Calculated properties

At the transition-state theory on r2SCAN+rVV10 (no better than guessing on published processes) level, the initial uptake of tricarbonyl(2,3-dimethylbutadiene)ruthenium with no inhibitor on Mo(110), with half a layer of O in threefold hollows (2×1) versus methylated amorphous SiO2 (a model of SiOCH), with 2.8 Si-CH3 and 1.4 OH per nm² (precursor pressure of 10 Pa) (remark: this method missed its lab check on sticking probabilities; first steps on ideal surfaces, not a film's selectivity; one patch of a glass that a learned potential made; the limits are for a further step that takes 1 s or no time; the slab may have a lower form; this approach missed its lab check on selectivity; uptake on O-covered Mo may be too high; uptake on SiOCH may be too low) shows a lower limit of log10 of the uptake rate on O-covered Mo over that on SiOCH (350 °C) of 8.7.